Q: What does HSE give for V_O with NH added near the interface of o-HfO2(100) on a-SiO2 (in o-HfO2, 0.3 Å away from interface 1) (remark: one site in one model; the passivant doesn't stay bonded at the defect; its depth differs with its charge; this method missed its lab check)?
A: The one third of the trace of the 14N hyperfine tensor A, atom with the most spin, charge state +3 is 30.6 MHz.

Q: What does HISS give for substitutional copper on the zinc site in ZnSe (spin magnetic moments of 1 and 0 μB in charge states 0 and -1, respectively) (remark: such values missed their lab check)?
A: The spectral width of the emission at T = 0 K (e⁻ capture, initial q = 0) is 0.16 eV and the PL FWHM (0 K, hole capture, initial charge -1) is 0.15 eV.

Q: What does r2SCAN+rVV10//rev-vdW-DF2 give for RuO(CH2CHCHCH2)* → RuO* + CH2CHCHCH2* on Ru(10-15) (remark: the same calculation in rev-vdW-DF2 missed its lab check; a bond is so stretched that an adsorbate may be little more than its pieces)?
A: The activation energy from the adsorbed reactant is 0.32 eV.

Q: What does HSE06 ΔSCF on r2SCAN+rVV10 geometries give for a surface Si atom (bonded to 3 Si, and to C of the adsorbate; 0.3 Å below the adsorbate-free surface's top heavy atom) beside intact adsorbed Pt(MeCp)Me3 on bare Si(100) in the p(2×2) buckled-dimer reconstruction (areal coverage of 0.85 per square nanometer) (remark: its lab check passed, but had no case like this; partly dissociated, with a bond stretched by over 18%; at best metastable, as a reacted form is lower)?
A: The EB(Si 2p3/2) (adsorbate-free surface E_vac = 0, calibrated to one experimental line) is 104.50 eV and the Si 2p3/2 chemical shift referenced to the substrate's own Si 2p3/2 line is 0.20 eV.

Q: What does r2SCAN on r2SCAN+rVV10 geometries give for a surface Co atom (bonded to 9 Co, and to Ti of the adsorbate; 0.2 Å below the adsorbate-free surface's top heavy atom) beside intact adsorbed TiCl4 on pristine Co(0001) (areal coverage of 1.19 per square nanometer)?
A: The Bader atomic charge q(Co) in the electronic ground state is -0.41 e, the atoms-in-molecules (AIM) charge on Co with the core vacancy present and its charge counted is -0.43 e, the Co local magnetic moment (spin part, ground state) is 1.30 μB and the site-resolved Co spin moment after core-hole creation is 0.20 μB.

Task: estimate the r²SCAN result for single-layer AgLaP2Se6 with the CuInP2S6 structure (without the polar distortion, at its own equilibrium lattice) (remark: not checked against measurements).
Answer: total-energy difference E_tot − E_tot(polar) 85.5 meV per 10-atom cell

Task: estimate the ωB97M-V/SMD//B3LYP-D4 result for the third intermediate in the aqueous oxidation of the Ge-Si bond of GeH3-SiH3 (a cluster model of SiGe) by H2O2 with F⁻ (3 further explicit waters, etchant at 1 mol/L, its parts already together, multistep oxidation; at this point: with the bond broken and nothing in its place).
Answer: central Ge atomic charge (IAO) -0.36 e and IAO partial charge of the leaving silicon atom 1.07 e

Task: estimate the r²SCAN result for the V atom at the Mo/Ta coincidence interface with Mo(110) ∥ bcc Ta(110) (1 solute per 0.63 nm², 9:8 surface unit cell match, twist angle 19.5°, Ta strain 1.1% and 1.1%) (remark: not checked against measurements; an idealized interface, with no sites tried inside the Ta; an atom of the conductor has entered the other material).
Answer: FS segregation energy on the Ta side of the fracture (reference: substitutional solute in bulk Mo, negative = bound) 1.04 eV

Q: What does r²SCAN give for substitutional carbon on the oxygen site in hexagonal La2O3 (#164) (total magnetic moment 1 μB for q = +5 and 0 μB for q = +4, metastable configuration at q = +4) (remark: one charge is never the lowest (negative U); an unsure charge correction)?
A: The ΔQ (+5/+4) is 2.65 amu^½ Å and the largest single-atom relaxation between charge states +5 and +4 is 0.24 Å.

Q: What does r2SCAN-D4//ωB97X-D3(BJ) give for the reactant complex of the gas-phase ligand exchange Ni(CH2CHCH2)Cp + In(CH3)3 → Ni(CH3)Cp + In(CH2CHCH2)(CH3)2 (singlet spin state) (remark: not checked against measurements)?
A: The ΔH_298 with respect to the isolated reactants is -30.6 kJ/mol.

Task: estimate the transition-state theory with Eckart tunneling on CCSD(T)//ωB97X-D3(BJ) result for the homogeneous gas-phase protolytic reaction between RuO(NH2)F3 and NH3 producing RuO(NH2)2F2 and HF (remark: the same calculation in ωB97M-V missed its lab check on rates; overstated, as the saddle lies below the reactants; its basis overbinds saddles with such heavy atoms, so the barrier is probably too low).
Answer: common logarithm of the high-pressure limiting rate coefficient in cm³ molecule⁻¹ s⁻¹ at 100 °C -10.5, common logarithm of the high-pressure limiting rate coefficient in cm³ molecule⁻¹ s⁻¹ at 200 °C -11.2, common logarithm of the high-pressure limiting rate coefficient in cm³ molecule⁻¹ s⁻¹ at 300 °C -11.7 and common logarithm of the high-pressure limiting rate coefficient in cm³ molecule⁻¹ s⁻¹ at 400 °C -12.0

Task: estimate the RPBE//rev-vdW-DF2 result for the reaction Ir(cod)Cp(g) + 33/2 O2(g) → Ir(s) + 13 CO2(g) + 3/2 H2(g) + 7 H2O(g) (cod: 1,5-cyclooctadiene) (remark: this method missed its lab check, putting depositions too far uphill).
Answer: ΔE_elec of reaction -67.84 eV, Gibbs reaction energy at 200 °C, all gases at 1 bar each -70.20 eV, Gibbs reaction energy at 300 °C, all gases at 1 bar each -70.72 eV and Gibbs reaction energy at 400 °C, all gases at 1 bar each -71.25 eV

Task: estimate the ωB97M-V/SMD//B3LYP-D4 result for the second activated complex formed as HF breaks the Si–N bond of Si(OH)3–NH2 (a cluster mimicking silicon nitride) in aqueous medium (4 further explicit waters, etchant at 1 mol/L, associative path; at this point: Si-N breaks).
Answer: Wiberg index of the scissile Si–N bond to the leaving group 0.12, central Si atomic charge (IAO) 1.96 e and IAO partial charge of the leaving nitrogen atom -0.84 e

Task: estimate the r2SCAN molecular dynamics result for the recoil ejection of Cl from the surface of (110) surface of NiAl, initially bare, with 8.7 chlorine atoms added per square nanometer (kick along the outward normal to the Cl atom, which has 1 Cl-Ni and 2 Cl-Al bonds to the surface and is outermost, 0.92 nm² cell at 0 K, one trajectory after a recoil of 3.829 eV) (remark: the fragment may still share charge with the slab where its flight was stopped).
Answer: highest force resisting the escape of Cl from the surface 1.66 eV/Å, vertical rise Δz of Cl at maximum force 0.67 Å, trajectory angle to the surface normal upon detachment of the chlorine 4 °, in-plane kinetic energy of Cl on leaving the surface 0.00 eV, kinetic energy of the substrate when Cl clears the surface 0.15 eV and maximum atomic displacement in the slab as the Cl atom clears the surface 0.15 Å

Q: What does HSE give for complex of Zr_Mo and a nearby H adatom in unsupported monolayer 2H-MoSe2 (remark: the same atoms are lower as another defect; such values missed their lab check)?
A: The (0/-1) acceptor level above the valence band is 0.70 eV, the (0/-1) acceptor level below the conduction band is 1.27 eV and the vacuum-referenced (0/-1) charge transition level is -5.02 eV.

Task: estimate the r2SCAN on r2SCAN+rVV10 geometries result for one He atom in GeO2 glass (at one cell's bottleneck, in a ring of 8 Ge and 8 O atoms, centred 2.24 Å from the nearest atom of the undisturbed glass, closest contact He to O 2.38 Å) (remark: not checked against measurements; a learned potential made the glass).
Answer: energy barrier for permeation from the gas phase to the highest saddle point on the most favourable path through the glass 0.21 eV and Ea for diffusion (highest transition state on the easiest route through the glass vs. the most stable site) 0.21 eV

Q: What does HSE06 on r2SCAN geometries give for an O atom (bonded to 1 Ga and 3 Zn; 3.92 Å from the defect) at interstitial H (charge +1; as a hydroxyl; nearest metals Zn at 2.5 Å, Ga at 2.5 Å, Zn at 2.5 Å, Zn at 2.6 Å and Ga at 2.8 Å) in amorphous ternary oxide containing gallium and zinc in a mole ratio of 1 to 1 (remark: such values missed their lab check; a learned potential made the glass; includes a lasting rearrangement of the glass)?
A: The C_Q(¹⁷O) is 4.31 MHz.

Q: What does r2SCAN+rVV10//rev-vdW-DF2 give for SiBr3I on Si-terminated HfSi(210) (b < c < a setting) (remark: the same calculation in rev-vdW-DF2 missed its lab check; an adsorbate has partly split; a pose with a barely broken bond is lower; some starts fell apart, so it may be short-lived)?
A: The ΔE_ads (negative for stable adsorption) is -2.33 eV and the energy of formation from HBr(g), SiH4(g), HI(g) and H2(g) is -5.36 eV.

Task: estimate the r2SCAN-D4/SMD//B3LYP-D4 with no outer waters result for the aqueous conversion of [Ce(C6H12NO4)(H2O)4]²⁺ (distorted dodecahedral, doublet, ligand bound by 2 alcohol OH, 1 amine N and 1 carboxyl O, protonated at coordinated alcohol O ×2) to [Ce(C6H12NO4)(H2O)5]²⁺ (capped square antiprismatic, doublet, ligand bound by 2 alcohol OH, 1 amine N and 1 carboxyl O, protonated at coordinated alcohol O ×2) (balanced by liquid water; ligand, in any protonation state: bicinate) (remark: not checked against measurements; Ce's f orbital was held fixed, which can move it by several kJ/mol).
Answer: standard Gibbs energy difference (products − reactants) at 25 °C 1.5 kJ/mol

Task: estimate the rev-vdW-DF2 result for the reaction Mo(CH2CHCH2)Cp(CO)2* + H* → MoCp(CO)2* + CH3CHCH2* on Mo(111) (remark: this method missed its lab check; the saddle is only one stage's, and another may be higher; the barrier may be far too high, as the path may not begin at the reactant's lowest pose; DFT didn't follow the whole path).
Answer: reaction barrier referenced to the separately adsorbed reactants 1.30 eV

Q: What does GGA-PBEsol give for t-ZrO2:Ca (P42/nmc) with 6.25% Ca on the cation sublattice and 3.12% charge-compensating V_O on the O sublattice (lattice-matched to the polar phase's (001) plane under +2% biaxial strain, own minimum-energy orientation, cation disorder from a single Zr30Ca2O62 SQS) (remark: not checked against measurements; the tetragonal cell is distorted, and is tetragonal only on average)?
A: The direction-averaged optical permittivity is 5.37.

Q: What does r2SCAN on HSE06 geometries give for the silicon–boron complex (Si_B–B_N) in h-BN (#194) (at the measured lattice, charge 0, spin 1/2, about Cs symmetry, nucleus: N with 3 B at 1.45 to 1.46 Å, 3.18 Å from the atom with the most spin) (remark: in a test radical the isotropic part was over 25% off the all-electron value)?
A: The a_iso(¹⁴N) is 3.03 MHz and the ¹⁴N anisotropic hyperfine constant b (A∥ = a + 2b) is 0.96 MHz.

Q: What does HSE06 (partly with r2SCAN force constants) + T-matrix and Boltzmann transport give for Co on Ge's site in zinc-blende GeSi (F-43m) (ordered model, neutral, 1 unpaired electron, 1e20 defects/cm³) (remark: the same calculation in r2SCAN missed its lab check; leaves out scattering by the defect's spin or reorientation; rough, as its electronic state depends on the k-points; the real, disordered material conducts heat much less well)?
A: The phonon thermal conductivity at 300 K with the defect's mass mismatch but unchanged force constants is 125 W m-1 K-1 and the LTC at 300 K with the defect modelled solely by changes in interatomic force constants is 32.0 W m-1 K-1.

Task: estimate the PBEsol ΔSCF on HSE06 geometries result for an O atom (bonded to 3 Zr at 1.96 to 2.18 Å; 3.3 Å from the defect's centre; 1.6 Å into the amorphous ZrO2 from the interface) at an O vacancy (charge +2; 2.8 Å into the amorphous ZrO2 from the interface) in a stack of a-ZrO2/a-SiO2 stack (remark: atoms' shifts narrowly missed their lab check; one small model of the interface; includes a wider rearrangement of the stack; atoms move off their sites).
Answer: ΔBE (O 1s, same atom, with defect minus without) 0.94 eV, O 1s ΔBE, initial-state part (with defect minus without, same atom) 0.88 eV and core-hole screening contribution to the O 1s shift with respect to the same atom in the absence of the defect 0.06 eV